## In4PSb3 [R3m], (11-20) surface, 6.7 Å film
HSE results
ionization potential (IP): 5.09 eV

## InAlSb2 [R3m], (11-20) surface, 11.2 Å film
r²SCAN+rVV10 results
ionization potential (IP): 4.95 eV

## CdZn₂Te₃(100) surface [Cmc2₁, no. 36], 19.7 Å film
r²SCAN results
ionization potential (IP): 5.50 eV

## N₂S₃Cl₂ [P2₁, no. 4], 2D sheet, 3 layers
TASK results
remark: doubtful
ionization potential (IP): 6.09 eV

## InSc₂N₃(001) surface [Pmmn, no. 59], 9.6 Å film
r²SCAN results
ionization potential (IP): 4.55 eV

## GeP [R3̄m, no. 166], 2D sheet, 1 layer
r²SCAN results
ionization potential (IP): 6.00 eV

## SrCrO4 [I41/a], (001) surface, 6.1 Å film
r²SCAN+rVV10 results
ionization potential (IP): 7.27 eV

## H₄NI [P4/nmm, no. 129], 2D sheet, 2 layers
r²SCAN+SOC results
ionization potential (IP): 6.75 eV

## SnCdO₃(010) surface [P2₁/m, no. 11], 8.1 Å film
r²SCAN results
ionization potential (IP): 6.03 eV

## Zn₂CdS₃(100) surface [Imm2, no. 44], 7.7 Å film
HISS results
ionization potential (IP): 7.08 eV

## PdCa₂(101̄0) surface [P6̄2m, no. 189], 6.8 Å film
HSE results
remark: doubtful: this k-mesh is coarse for a metal
ionization potential (IP): 2.87 eV

## UB₂O₆ [C2, no. 5], 2D sheet, 1 layer
rVV10 results
ionization potential (IP): 8.13 eV

## dehydroxylated pyrophyllite (Al2Si4O11) [P-1], sheet, 1 layer
rVV10 results
ionization potential (IP): 7.07 eV

## CoOsBaO₆(112̄0) surface [P312, no. 149], 5.1 Å film
HSE12 results
ionization potential (IP): 7.65 eV

## InCa₄Sb(101) surface [P4/mmm, no. 123], 12.9 Å film
MS-PBEl results
ionization potential (IP): 2.28 eV

## K3ReH6 [Fm-3m], (110) surface, 6.0 Å film
PBEsol+SOC results
ionization potential (IP): 2.11 eV

## Pt₃SnS₈, 2D sheet
HSE results
ionization potential (IP): 6.82 eV

## TlZnCl3 [C2/m], (001) surface, 19.4 Å film
r²SCAN results
ionization potential (IP): 7.32 eV

## CoSBr [C2/m, no. 12], 2D sheet, 1 layer
rev-vdW-DF2 results
ionization potential (IP): 5.79 eV

## InCuS₂(112̄0) surface [R3m, no. 160], 3.9 Å film
HSE results
ionization potential (IP): 6.10 eV
measured: InCuS2 (I-42d): ionisation energy = 5.05 eV

## W₂Ta₂O₁₁ [R3̄m, no. 166], 2D sheet, 2 layers
HISS results
ionization potential (IP): 10.82 eV

## BiSrO₂Br(010) surface [P2₁/m, no. 11], 4.2 Å film
r²SCAN+D3(BJ)-ATM results
ionization potential (IP): 6.25 eV

## TiBr₂, substitutional vanadium on the titanium site in a sheet, 25% V
TASK results
remark: doubtful: the cells may be in different spin or electronic states, so their differences needn't come from the stated change
ionization potential (IP): 4.00 eV

## ScLuLa₂O₆(112̄0) surface [P3m1, no. 156], 5.6 Å film
SOGGA results
ionization potential (IP): 3.96 eV